Simulation summary

PdCl2 (P-1)
functional: r2SCAN+rVV10
calculated density: 4.36 g cm⁻³
energy above the lowest-energy combination of other phases: 14 meV/atom
E_coh: 3.05 eV/atom
expt.: PdCl2 (phase not stated): density 4 g/cm³ (291 K), cohesive energy 2.83 eV per atom (heats of formation)

NaAlSi2O6 (P2)
functional: r²SCAN
calculated density: 2.39 g cm⁻³
energy above the lowest-energy combination of other phases: 52 meV/atom
E_coh: 6.06 eV/atom
expt.: NaAlSi2O6 (jadeite, C2/c): density 3.34 g/cm³

Ag3W4O13 (I4/mmm)
functional: r²SCAN
calculated density: 8.51 g cm⁻³
energy above the lowest-energy combination of other phases: 105 meV/atom
E_coh: 5.65 eV/atom
DOS at the Fermi level: 0.06 per eV per atom

Zn2P2Se6 (R-3)
functional: r²SCAN
calculated density: 4.61 g cm⁻³
energy above the lowest-energy combination of other phases: 2 meV/atom
E_coh: 2.87 eV/atom